TaNi5Rh2 in Pbam by r2SCAN => Ni–Rh nearest-neighbor distance 2.54 Å, nearest-neighbour spacing d(Ni–Ni) 2.55 Å, Ta–Rh nearest-neighbor distance 2.59 Å
NaCuPuTe3 in Cmcm by r2SCAN+rVV10 => hole eff. mass (c direction) 1.6 m₀, hole effective mass along [010] 6.6 m₀, hole effective mass along [100] 21 m₀
Ca2Ti3O8 in C2/m by r2SCAN shifted to the HSE06 gap => n (λ = 589 nm, E at 6° to a) 2.03, RI at 589 nm (along b) 2.17, 589 nm index of refraction with vibration direction nearly normal to (001) 2.17
C19H15BBrNO2 in P-1 by r2SCAN+rVV10 => conduction-band effective mass at 4° from the a axis 2.5 m₀, electron effective mass at 10° from the c axis 30 m₀
Fe2CoPdPt4 in P4mm by r2SCAN => worst-axis ρ_0λ 17.6 ×10⁻¹⁶ Ω m², spin polarization of the current 37 %
Y2Ni4RhGe3 in P-4m2 by r2SCAN => Y-4d N(E_F) per eV per Y atom 0.60, Ni-3d N(E_F) per eV per Ni atom 0.85, Rh-4d N(E_F) per eV per Rh atom 1.28, Ge-4s N(E_F) per eV per Ge atom 0.052, Ge-4p N(E_F) per eV per Ge atom 0.46
ZrZnSi in Pnma by r2SCAN => Zr-4d N(E_F) per eV per Zr atom 0.34, Zn-3d N(E_F) per eV per Zn atom 0.007, Si-3p N(E_F) per eV per Si atom 0.046
CuAgAuZn3 in P21/m by r2SCAN => average Bader volume per Cu atom 13.6 Å3, average Bader volume per Ag atom 16.1 Å3, average Bader volume per Au atom 19.0 Å3, average Bader volume per Zn atom 13.6 Å3